Computed values

With r2SCAN, we obtain for Ba2Pt4ZnSb3 in No. 115 a lightness (L*) of 78, a CIE 1976 a* coordinate of -2, a b* coordinate in CIELAB colour space of 14 and a C* value in CIELAB color space of 14.

With r2SCAN, we obtain for Fe6Ge2B in P-62m a lightness (L*) of 81, a CIE 1976 a* coordinate of -2, a b* coordinate in CIELAB colour space of 5 and a C* value in CIELAB color space of 5.

Calculations on Ca3ScIn4 in No. 123 with r2SCAN yield a lightness (L*) of 81, a CIE 1976 a* coordinate of -1, a b* coordinate in CIELAB colour space of 2 and a C* value in CIELAB color space of 2.

Calculations on ScRuSn in No. 129 with r2SCAN yield a lightness (L*) of 71, a CIE 1976 a* coordinate of 2, a b* coordinate in CIELAB colour space of -7 and a C* value in CIELAB color space of 7.

Calculations on IrSi2 in Fm-3m with r2SCAN yield a lightness (L*) of 81, a CIE 1976 a* coordinate of 3, a b* coordinate in CIELAB colour space of 32 and a C* value in CIELAB color space of 32.

Calculations on Sc3Ni2Si4 in No. 12 with r2SCAN yield a lightness (L*) of 75, a CIE 1976 a* coordinate of -1, a b* coordinate in CIELAB colour space of 4 and a C* value in CIELAB color space of 4.

With r2SCAN, we obtain for BaPdIn2Sn in I4mm a lightness (L*) of 80, a CIE 1976 a* coordinate of -1, a b* coordinate in CIELAB colour space of 4 and a C* value in CIELAB color space of 4.

With r2SCAN, we obtain for La2Mg in I4/mmm a lightness (L*) of 85, a CIE 1976 a* coordinate of -2, a b* coordinate in CIELAB colour space of 3 and a C* value in CIELAB color space of 4.

Calculations on FeCo2GaN in No. 123 with r2SCAN yield a lightness (L*) of 75, a CIE 1976 a* coordinate of -2, a b* coordinate in CIELAB colour space of 6 and a C* value in CIELAB color space of 7.

Calculations on YRhAl in No. 189 with r2SCAN yield a lightness (L*) of 74, a CIE 1976 a* coordinate of 6, a b* coordinate in CIELAB colour space of -9 and a C* value in CIELAB color space of 11.

Calculations on Y2TaNi9 in No. 123 with r2SCAN yield a lightness (L*) of 82, a CIE 1976 a* coordinate of 2, a b* coordinate in CIELAB colour space of 1 and a C* value in CIELAB color space of 2.

Calculations on Fe6NiGaN2 in No. 225 with r2SCAN yield a lightness (L*) of 73, a CIE 1976 a* coordinate of 0.00, a b* coordinate in CIELAB colour space of -1 and a C* value in CIELAB color space of 1.

Calculations on UFeSi in No. 62 with r2SCAN yield a lightness (L*) of 78, a CIE 1976 a* coordinate of 1, a b* coordinate in CIELAB colour space of 1 and a C* value in CIELAB color space of 2.

With r2SCAN, we obtain for Y2AgZn3Ga4 in No. 115 a lightness (L*) of 80, a CIE 1976 a* coordinate of 0.00, a b* coordinate in CIELAB colour space of 2 and a C* value in CIELAB color space of 2.

Calculations on HfPd5 in No. 65 with r2SCAN yield a lightness (L*) of 79, a CIE 1976 a* coordinate of -2, a b* coordinate in CIELAB colour space of -4 and a C* value in CIELAB color space of 4.

Calculations on YNbSn in No. 129 with r2SCAN yield a lightness (L*) of 77, a CIE 1976 a* coordinate of -3, a b* coordinate in CIELAB colour space of -2 and a C* value in CIELAB color space of 4.

With r2SCAN, we obtain for DyOsB2 in No. 62 a lightness (L*) of 75, a CIE 1976 a* coordinate of -2, a b* coordinate in CIELAB colour space of 3 and a C* value in CIELAB color space of 3.

With r2SCAN, we obtain for La3Ni3Al in Cmcm a lightness (L*) of 81, a CIE 1976 a* coordinate of 1, a b* coordinate in CIELAB colour space of 1 and a C* value in CIELAB color space of 1.

Calculations on Y6Mg5Al in No. 65 with r2SCAN yield a lightness (L*) of 78, a CIE 1976 a* coordinate of 1, a b* coordinate in CIELAB colour space of 0.00 and a C* value in CIELAB color space of 1.

With r2SCAN, we obtain for PdPt5 in No. 65 a lightness (L*) of 91, a CIE 1976 a* coordinate of 1, a b* coordinate in CIELAB colour space of 4 and a C* value in CIELAB color space of 4.

Calculations on Zr5AgBi3 in No. 193 with r2SCAN yield a lightness (L*) of 75, a CIE 1976 a* coordinate of 2, a b* coordinate in CIELAB colour space of 4 and a C* value in CIELAB color space of 5.

Calculations on Pd5InBi2 in No. 139 with r2SCAN yield a lightness (L*) of 82, a CIE 1976 a* coordinate of 0.00, a b* coordinate in CIELAB colour space of 1 and a C* value in CIELAB color space of 1.

With r2SCAN, we obtain for Hf3AgC in No. 63 a lightness (L*) of 76, a CIE 1976 a* coordinate of -1, a b* coordinate in CIELAB colour space of 15 and a C* value in CIELAB color space of 15.

Calculations on MgHfNiPt in No. 216 with r2SCAN yield a lightness (L*) of 69, a CIE 1976 a* coordinate of 6, a b* coordinate in CIELAB colour space of 0.00 and a C* value in CIELAB color space of 6.

Calculations on Mg2TiRh4Ge in No. 123 with r2SCAN yield a lightness (L*) of 77, a CIE 1976 a* coordinate of -1, a b* coordinate in CIELAB colour space of 0.00 and a C* value in CIELAB color space of 1.

Calculations on Ni3Cu2Ga8 in Cmmm with r2SCAN yield a lightness (L*) of 79, a CIE 1976 a* coordinate of 2, a b* coordinate in CIELAB colour space of 0.00 and a C* value in CIELAB color space of 2.

With r2SCAN, we obtain for AuSi in No. 12 a lightness (L*) of 75, a CIE 1976 a* coordinate of -1, a b* coordinate in CIELAB colour space of -2 and a C* value in CIELAB color space of 2.

With r2SCAN, we obtain for La2Ni5Si3 in No. 72 a lightness (L*) of 77, a CIE 1976 a* coordinate of 1, a b* coordinate in CIELAB colour space of 7 and a C* value in CIELAB color space of 8.

Calculations on Sc6C2O2N in No. 12 with r2SCAN yield a lightness (L*) of 62, a CIE 1976 a* coordinate of -2, a b* coordinate in CIELAB colour space of 0.00 and a C* value in CIELAB color space of 2.

With r2SCAN, we obtain for La6Ir3Au2 in No. 12 a lightness (L*) of 71, a CIE 1976 a* coordinate of 14, a b* coordinate in CIELAB colour space of 9 and a C* value in CIELAB color space of 16.

Calculations on LaYMg6 in No. 166 with r2SCAN yield a lightness (L*) of 83, a CIE 1976 a* coordinate of -5, a b* coordinate in CIELAB colour space of -3 and a C* value in CIELAB color space of 5.

Calculations on La3Mg2Pt2AuIn in No. 38 with r2SCAN yield a lightness (L*) of 80, a CIE 1976 a* coordinate of 0.00, a b* coordinate in CIELAB colour space of 9 and a C* value in CIELAB color space of 9.